{"formula": "Li4MoO4", "sg": "I4/m", "xc": "MACE-MPA-0 (machine-learned potential)", "shear modulus (Hill average) [GPa]": 36.57, "Young's modulus (Hill average) [GPa]": 95.81, "elastic constant C11 [GPa]": 135.4, "elastic constant C12 [GPa]": 64.66, "elastic constant C13 [GPa]": 61.92, "elastic constant C33 [GPa]": 112.0}
{"formula": "FeNiF4", "sg": "#65", "xc": "r2SCAN meta-GGA", "magnetic moment [μB per atom]": 0.34}
{"formula": "Hf2SnGeO8", "sg": "#65", "case": "+1.5% biaxial strain in the (010) plane", "xc": "DFT (PBEsol)", "calculated smallest direct gap [eV]": 1.665}
{"formula": "w-boron monoarsenide", "case": "+2.4% biaxial strain in the (0001) plane", "xc": "DFT (PBEsol)", "lattice constant a [Å]": 3.442, "lattice constant c [Å]": 5.547, "density [g/cm³]": 5.003, "mean distance to the nearest neighbour [Å]": 2.088, "shortest distance from B to its first shell of neighbours [Å]": 2.088, "longest distance from B to its first shell of neighbours [Å]": 2.102, "experimental value": "unstrained BAs (zincblende, F-43m): density = 5.22 g/cm³ (300 K)"}